Calculated properties

| crystal | case | theory | remark | minimum eigenvalue of ΔP_ij = P_ij(saddle) − ⟨P_ij(ground state)⟩, averaged over orientations, P being the elastic dipole tensor (positive for expansion) [eV] | ΔP_2 (ΔP_1 ≤ ΔP_2 ≤ ΔP_3), principal values of the saddle-point elastic dipole minus the orientation-averaged ground-state dipole, positive = expansive [eV] | largest principal value of the saddle-point elastic dipole tensor relative to the orientationally averaged ground-state dipole tensor (positive for lattice expansion) [eV] |
|---|---|---|---|---|---|---|
| ferroelectric orthorhombic HfO2 | Ni_i diffusion, path: the lowest for long-range travel along one line, charge +2 | DFT (r2SCAN) | the supercell may bias an open shell's anisotropy; not checked against measurements | -11.6 | -2.0 | 12.0 |
| 3C-SiC | vacancy-assisted diffusion of substitutional nitrogen on silicon sites, path: the lowest for long-range travel, charge -1 | DFT (PBEsol) | a rival form or path lies close; not checked against measurements | -9.9 | 16.7 | 28.9 |